Simulation summary

- Cu (copper) (Fm-3m), ordered Au-for-Cu substitution (1 per 16 Cu sites), neutral Cu15Au cell of space group Im-3m, uniaxial tension along [110], other stress components relaxed: GGA-PBEsol (remark: not checked against measurements; earlier instabilities weren't tested) ideal strength in tension (first peak of the true stress vs. strain curve) 5.08 GPa, engineering tensile strain at peak stress 7.5 %, Δσ_ideal/σ_ideal(pure host) -10.5 %
- Σ7 (21-30)[0001] symmetric tilt grain boundary in hcp Ru, mode I loading normal to the GB, 0 K, lateral lattice clamped, bicrystal with 54 sites, narrowest span 4.3 Å, interboundary distance 12 Å, 450 eV cutoff: RPBE (remark: not checked against measurements; usually a few % past an instability) ideal strength in tension, taken as the highest normal stress 26.8 GPa